Simulation summary

Task: estimate the GGA-PBEsol result for MgZnTe2 [P-4m2] (+1.2% uniaxial strain along [001]).
Answer: volume 30.7 Å³ per atom

Task: estimate the SevenNet-0 (machine-learned potential) result for Ge3PO4F3 [P1].
Answer: volume 18.2 Å³ per atom

Task: estimate the PET-OMat-S (machine-learned potential) result for NaRuF6 [R-3] (-0.5% biaxial strain in the (0001) plane) (remark: doubtful: it relaxed to a cell whose proportions differ from the given one's by over 8%).
Answer: volume 16.9 Å³ per atom

Q: What does AM05 give for BaAg2HfSeS3 [P1]?
A: The volume is 25.2 Å³ per atom.

Task: estimate the GGA-PBEsol result for MgSn2S2Se [I4/mmm].
Answer: volume 22.9 Å³ per atom

Q: What does DFT-LDA give for Rb2Sb2STe2Se [P1]?
A: The volume is 34.9 Å³ per atom.

Task: estimate the GGA-PBEsol result for LaNi2Ge2 [I4/mmm].
Answer: volume 16.9 Å³ per atom

Q: What does OFR2 give for L12 FePd3 [Pm-3m]?
A: The volume is 14.1 Å³ per atom.

Task: estimate the PET-OMat-S (machine-learned potential) result for Mn2CuSi [P4/mmm].
Answer: volume 12.0 Å³ per atom

Task: estimate the DFT-LDA result for Cu2ZnSiSSe3 [Cm] (+1.6% biaxial strain in the (001) plane).
Answer: volume 19.7 Å³ per atom

Task: estimate the GGA-PBEsol result for Y2Zn2NiPtGe4 [C222].
Answer: volume 17.0 Å³ per atom

Q: What does SevenNet-l3i5 (machine-learned potential) give for NiAuSn4 [P4/mmm]?
A: The volume is 23.7 Å³ per atom.